Q: What does r2SCAN+rVV10 with HSE06 band edges give for a cubic sodium fluoride (100)/orthorhombic magnesium silicon nitride (100) stack?
A: The VBM of NaF relative to MgSiN₂ is -4.93 eV and the CBM of NaF relative to MgSiN₂ is -1.69 eV.